Calculated properties

TaSi4C5 (P3m1) (+1.5% biaxial strain in the (0001) plane, other dimensions held) was studied in GFN1-xTB (tight binding), where its density of states within about 0.2 eV of the Fermi level equals 0.342 states/eV per atom, its energy relative to the unstrained cell equals 7.112 meV/atom and its mean in-plane stress, positive in tension equals 6.380 GPa. NiHfSi2 (Pmn2_1) was studied in DFT-PBE, where its density of states within about 0.2 eV of the Fermi level equals 0.282 states/eV per atom. Within DFT-PBEsol, Hf3Zr2N5 (Immm) (-4.5% uniaxial strain along [010]) is found to have a density of states within about 0.2 eV of the Fermi level of 0.290 states/eV per atom, an energy relative to the unstrained cell of 51.58 meV/atom and a uniaxial stress, positive in tension of -34.56 GPa. Cu3AgPt2 (Pm) (at the lattice parameters of Ni2AgCu3) was studied in DFT-PBEsol, where its density of states within about 0.2 eV of the Fermi level equals 0.302 states/eV per atom. Within DFT-PBEsol, MnNi2Cu2 (I4/mmm) is found to have a density of states within about 0.2 eV of the Fermi level of 1.183 states/eV per atom, a spin polarisation near the Fermi level of -49.40 % and a largest spin moment on one atom of 2.734 μB. Within PBE+D4, umangite (Cu3Se2) (under biaxial strain of +2% in the (001) plane) is found to have a density of states within about 0.2 eV of the Fermi level of 0.831 states/eV per atom. FeNi (Pmm2) was studied in DFT (LDA), where its density of states within about 0.2 eV of the Fermi level equals 1.068 states/eV per atom, its spin polarisation near the Fermi level equals -27.73 % and its largest spin moment on one atom equals 2.457 μB. In the lab, Fe0.5Ni0.5 (alloy, Fm-3m) shows an ordered moment of 2.6 μB (for Fe, neutron diffraction and magnetometry). Within WC, NiPtCoMn (Pmmm) (under biaxial strain of -0.75% in the (100) plane) is found to have a density of states within about 0.2 eV of the Fermi level of 1.100 states/eV per atom, a mean Fermi velocity of 2.583 10⁵ m/s, a spin polarisation near the Fermi level of 33.97 % and a largest spin moment on one atom of 2.815 μB. MgCu2-type SrAl2 (Fd-3m) was studied in PBEsol+D3(BJ), where its density of states within about 0.2 eV of the Fermi level equals 0.490 states/eV per atom, its shear modulus (Hill average) equals 43.91 GPa, its Young's modulus (Hill average) equals 104.7 GPa, its elastic constant C11 equals 111.8 GPa, its elastic constant C12 equals 29.16 GPa and its elastic constant C44 equals 45.72 GPa. NbTa4N5 (P-6m2) was studied in DFT-PBEsol, where its density of states within about 0.2 eV of the Fermi level equals 0.047 states/eV per atom. FeRuBi2O6 (R3) (under biaxial strain of +2.4% in the (0001) plane) was studied in DFT-PBE (remark: not the ground state), where its density of states within about 0.2 eV of the Fermi level equals 0.693 states/eV per atom, its largest spin moment on one atom equals 3.467 μB, its energy relative to the unstrained cell equals 10.36 meV/atom and its mean in-plane stress, positive in tension equals 5.303 GPa. Within DFT-PBEsol, Pt2GeSi (Pmc21) is found to have a density of states within about 0.2 eV of the Fermi level of 0.247 states/eV per atom.